First-principles data

## reaction Ru(CH2CHCHCH2)(PhEt)* → Ru(cyclo[C(CHCH3)CHCHCHCHCH])(CH2CHCHCH2)* + H* on Ru(0001) precovered with 5.0 O per nm², 1.59 nm² cell, PhEt: ethylbenzene
optB88-vdW//rev-vdW-DF2 results
remark: the same calculation in rev-vdW-DF2 missed its lab check on clean surfaces' barriers
E$_{TS}$ relative to the gas-phase reactant: -2.12 eV
change in transition-state energy from the clean surface, with both energies relative to the gas: 0.62 eV

## reaction Co(tmeda)Cl2* → Co(CH3N(CH2)CH2CH2N(CH3)CH3)Cl2* + H* on Co/Si-terminated CoSi(100) precovered with 6.4 Cl per nm², 1.56 nm² cell, tmeda: tetramethylethylenediamine
rev-vdW-DF2 results
remark: this method missed its lab check on clean surfaces' barriers; the barrier may be too low, as DFT didn't follow the whole path; any barrier to entering the layer is left out
E$_{TS}$ relative to the gas-phase reactant: 0.04 eV

## the reaction AlH(CH3)2* → Al(CH3)2* + H* on Al/Sc-terminated Al3Sc(111) precovered with 4.3 N(CH3)2 per nm², 1.16 nm² cell
rev-vdW-DF2 results
remark: this method missed its lab check on clean surfaces' barriers; any barrier to entering the layer is left out
E$_{TS}$ relative to the gas-phase reactant: -1.35 eV

## reaction Al(iPr-amd)(C$_2$H$_5$)$_2$* → Al(C$_2$H$_5$)$_2$* + iPr-amd* on Al-terminated NiAl(100), iPr-amd: N,N'-diisopropylacetamidinate
rev-vdW-DF2 results
remark: this method missed its lab check
E$_{TS}$ relative to the gas-phase reactant: -1.71 eV

## elementary step AlH(CH$_3$)$_2$* → Al(CH$_3$)$_2$* + H* on Al$_3$Ti(110) (Al termination) with CH$_3$CH(CH$_3$)O pre-adsorbed at 3.6 per nm², surface cell area 1.4 nm²
optB88-vdW//rev-vdW-DF2 results
remark: the same calculation in rev-vdW-DF2 missed its lab check on clean surfaces' barriers; the layer rearranges into a higher form than its reference, and a lower one may exist; the barrier may be too low, as DFT didn't follow the whole path
E$_{TS}$ relative to the gas-phase reactant: -0.03 eV

## Cl transfer to the surface (NiCl$_2$* → NiCl* + Cl*) on the Si-terminated NiSi$_2$(111) slab with a preadsorbed I layer of 6.1 atoms nm⁻², surface cell area 1.15 nm²
optB88-vdW//rev-vdW-DF2 results
remark: the same calculation in rev-vdW-DF2 missed its lab check on clean surfaces' barriers; any barrier to entering the layer is left out; further bonds break past the saddle
E$_{TS}$ relative to the gas-phase reactant: -2.82 eV

## reaction Ir(EtCp)(chd)* → Ir(chd)* + (EtCp)* on Ir(111) precovered with 7.4 O per nm², 1.61 nm² cell, chd: 1,3-cyclohexadiene
rev-vdW-DF2 results
remark: this method missed its lab check on clean surfaces' barriers; any barrier to entering the layer is left out; only an estimate, as no saddle converged
E$_{TS}$ relative to the gas-phase reactant: -0.52 eV

## reaction MoCp(CO)2(NO)* → Mo(CO)2(NO)* + (Cp)* on Mo(110) precovered with 11.4 O per nm², surface cell area 1.75 nm²
RPBE//rev-vdW-DF2 results
remark: the layer has a lower arrangement that the search missed; the layer rearranges into a higher form than its reference, and a lower one may exist
E$_{TS}$ relative to the gas-phase reactant: 3.42 eV

## *Rh(CH$_2$CHCH$_2$)(CO)$_2$ → *Rh(CH$_2$CHCH)(CO)$_2$ + *H on CO*-precovered Rh(211), 7.5 CO* nm⁻², surface cell area 1.07 nm²
optB88-vdW//rev-vdW-DF2 results
remark: the same calculation in rev-vdW-DF2 missed its lab check on clean surfaces' barriers; the barrier may be too high, as the path starts above the reactants' lowest state; the layer rearranges into a higher form than its reference, and a lower one may exist
E$_{TS}$ relative to the gas-phase reactant: -1.43 eV

## the reaction H2* → 2 H* on Si-terminated C54-TiSi2(111) precovered with 10.3 Cl per nm², 1.36 nm² cell
rev-vdW-DF2 results
remark: this method missed its lab check on clean surfaces' barriers; the layer has a lower arrangement that the search missed; the barrier may be far too high, as the path may not begin at the reactant's lowest pose; the surface itself rearranges; counts from the reactant's rearranged layer; the top may be too high, as its layer is in a higher form than the reactant's; may include a further rebuilding of the surface
E$_{TS}$ relative to the gas-phase reactant: 0.37 eV
change in transition-state energy from the clean surface, with both energies relative to the gas: 0.20 eV

## reaction CO* → C* + O* on Al/Co-terminated CoAl(110) precovered with 6.6 AlCl per nm², surface cell area 0.91 nm²
optB88-vdW//rev-vdW-DF2 results
remark: the same calculation in rev-vdW-DF2 missed its lab check on clean surfaces' barriers; any barrier to entering the layer is left out
E$_{TS}$ relative to the gas-phase reactant: -0.01 eV

## reaction Ni(CH2CHCH2)(Cp)* → Ni(Cp)* + CH2CHCH2* on Ni/Si-terminated NiSi(111) precovered with 2.6 N(CH3)2 per nm², surface cell area 1.16 nm²
RPBE//rev-vdW-DF2 results
remark: the barrier may be too high, as the path starts above the reactants' lowest state; the layer rearranges into a higher form than its reference, and a lower one may exist; any barrier to entering the layer is left out
E$_{TS}$ relative to the gas-phase reactant: 1.83 eV

## reaction Si2H6* → 2 SiH3* on Ru/Si-terminated CsCl-type RuSi(110) precovered with 7.2 Cl per nm², surface cell area 0.97 nm²
rev-vdW-DF2 results
remark: this method missed its lab check on clean surfaces' barriers; the surface itself rearranges; the layer rearranges into a higher form than its reference, and a lower one may exist; any barrier to entering the layer is left out
E$_{TS}$ relative to the gas-phase reactant: -1.11 eV

## elementary step SiCl$_3$N(C(CH$_3$)(NCH$_3$))(CH$_3$)* → SiCl$_2$N(C(CH$_3$)(NCH$_3$))(CH$_3$)* + Cl* on CoSi$_2$(110) with mixed Co/Si termination
RPBE//rev-vdW-DF2 results
remark: the saddle is mainly another motion than the bond's breaking
E$_{TS}$ relative to the gas-phase reactant: 1.66 eV

## TaF$_5$(ads) → TaF$_4$(ads) + F(ads) on TaSi$_2$(10$\bar{1}$2) (Si termination, Si precoverage 15.7 nm⁻²), surface cell area 1.53 nm²
rev-vdW-DF2 results
remark: this method missed its lab check on clean surfaces' barriers; the layer has a lower arrangement that the search missed; the surface itself rearranges; the layer is metastable
E$_{TS}$ relative to the gas-phase reactant: -0.86 eV
change in transition-state energy from the clean surface, with both energies relative to the gas: -0.55 eV

## AlCl₃* → AlCl₂* + Cl* on Al-precovered Al/Ir-terminated IrAl(110) (3.9 Al/nm²), 1.02 nm² cell
rev-vdW-DF2 results
remark: this method missed its lab check on clean surfaces' barriers
E$_{TS}$ relative to the gas-phase reactant: -1.44 eV